Calculated properties

La₄PbAsTe₂ (No. 10) / MACE-MPA-0 (machine-learned potential) / volume per atom: 33.8 A^3/atom
Ca₂MnO₃ (No. 71), +3.6% strain applied along the [010] axis / DFT (PBEsol) / maximum local spin moment: 4.082 μB / E_strained − E_unstrained: 8.118 meV/atom / uniaxial stress σ (positive in tension): 5.490 GPa
Zr27O49 (P3m1), -0.8% biaxial strain in the (11-20) plane / optPBE-vdW (remark: doubtful: the gap is so narrow that the bands may be crossed or inverted) / computed min. direct gap: 0.414 eV
HfV₅Cr₂ (No. 139) / SevenNet-l3i5 (machine-learned potential) (remark: without LO-TO splitting) / top zone-centre optical mode: 255 1/cm
TaWRhNi₅ (No. 38) / OFR2 / computed bandgap: 0.00 eV
HfRh₄In₂Si (No. 123), ε_biax = +1% in the (001) plane / PET-OMat-S (machine-learned potential) / volume per atom: 16.1 A^3/atom
Ag₅Cu₃ (No. 107), -2% strain applied along the [100] axis / DFT (PBEsol) / volume per atom: 14.7 A^3/atom
Li2CdPbO4 (Cmmm) / MS0 (remark: doubtful: it includes the strain energy of another functional's geometry) / total-energy difference E − E(ordered P2/m): 6.931 meV/atom
NbMnAl (No. 194), without spin polarization / DFT (r2SCAN) / volume per atom: 14.5 A^3/atom
V₅Se₂S₂ (No. 12), ε_biax = +3.6% in the (001) plane / PET-OMat-S (machine-learned potential) / volume per atom: 15.8 A^3/atom
CoPd5 (Cmmm), at 7.5 GPa / DFT (r2SCAN) / maximum first-shell bond length around cobalt: 2.699 Å / volumetric strain: -3.639 %
RbNa₅As₂ (No. 71) / DFT (r2SCAN) (remark: doubtful: the gap is so narrow that the bands may be inverted) / electron effective mass: 0.08 mₑ
BAlPSb (P-4m2) / PET-OMAD-S (machine-learned potential) / lowest ω_opt(Γ) (< 0 if imaginary): 54.60 1/cm
AgCu7O4 (C2/m) / SevenNet-l3i5 (machine-learned potential) / volume per atom: 13.4 A^3/atom
CrAs₃Se₆S₂ (No. 12) / rev-vdW-DF2 / mean density of states in a window of roughly ±0.4 eV centred on E_F: 0.446 states/eV per atom / spin polarization around the Fermi energy: 3.74 % / maximum local spin moment: 2.036 μB
Pd₃Co₃Ni (No. 42), constrained to the Fe₃Co₃Ni lattice / DFT (PBEsol) / average nearest-neighbour interatomic distance: 2.315 Å / average distance from the Pd site to its first coordination shell: 2.595 Å
ScTiCo₂ (No. 123) / hybrid DFT (HSE06) (remark: doubtful) / mean density of states in a window of roughly ±0.2 eV centred on E_F: 0.237 states/eV per atom / spin polarization around the Fermi energy: 64.33 % / maximum local spin moment: 1.457 μB
zinc-blende beryllium selenide (No. 216), ε_biax = -3% in the (111) plane / PET-OMat-S+D3(BJ) (machine-learned potential) / E_strained − E_unstrained: 19.52 meV/atom / avg. in-plane stress (+ = tension): -6.562 GPa
MgHgZnTe₃ (No. 44), sheared by +5.4% between the [010] and [001] axes / MS-B86bl / direction-averaged hole mass m_h (harmonic mean): 0.220 mₑ
Ta₃Al (No. 123), constrained to the V₃Al lattice / DFT (PBEsol) / Debye temperature derived from elastic moduli: 392.9 K
chalcopyrite CuAlSe2 (I-42d), +1.5% biaxial strain in the (100) plane / optB86b-vdW+U / electron effective mass: 0.13 mₑ
Pb₃CdSe₄ (No. 38), under 3 GPa pressure / evGW0@PBEsol / lowest photon energy hν with α ≥ 10 μm⁻¹: 1.767 eV / reflectivity R(λ = 589 nm): 49.11 % / refractive index at a wavelength of 589 nm: 5.153 / refractive index at a wavelength of 193 nm: 1.166 / absorption index k at 193 nm: 1.988
TaAl (No. 221) / HISS (remark: doubtful) / Fermi velocity averaged over the Fermi surface: 5.692 10⁵ m/s
σ-Ta₂Al, ε_biax = +1.2% in the (001) plane / EAM (force field) / volume per atom: 18.4 A^3/atom